Y3Sc2Sn3 in P6_3/mcm, (0001) surface plane by r2SCAN (remark: on (0001), C next to Sc, H to Sc and Y) => adsorption energy ΔE_ads of CH4 dissociated into neighboring fragments, calculated with r2SCAN -0.58 eV